Formula	System	Theory	Remark	Result
In-Ga-Zn oxide (amorphous, 1:4:1 metal atomic ratio)	In atom (bonded to 6 O; 3.69 Å from the defect) at an O vacancy holding one H (charge +1; as H on metal; the missing O was bonded to 1 In, 2 Ga and 1 Zn; nearest metals Ga at 1.8 Å, Zn at 2.1 Å, Ga at 2.3 Å, In at 2.4 Å and Ga at 3.5 Å)	r2SCAN meta-GGA	not checked against measurements; a learned potential made the glass; without the cell's charged background, about 0.2 eV higher per unit of positive charge; with the core hole its sign may differ	initial-state In 1s binding-energy shift (relative to its element's mean in the defect-free film) 0.18 eV; initial-state In 1s binding-energy shift (relative to the same atom without the defect) 0.11 eV
pre-reactive complex for the protonolysis reaction NbF₄I + HI → NbF₃I₂ + HF in the gas phase	2S+1 = 1	ωB97X-D3(BJ)	-	Nb-F distance (bond that the reaction breaks) 1.86 Å; Nb-F Mayer bond order (bond that the reaction breaks) 0.94; H-I distance (bond that the reaction breaks) 1.61 Å; H-I Mayer bond order (bond that the reaction breaks) 0.97; Nb-I distance (bond that the reaction forms) 3.15 Å; Nb-I Mayer bond order (bond that the reaction forms) 0.34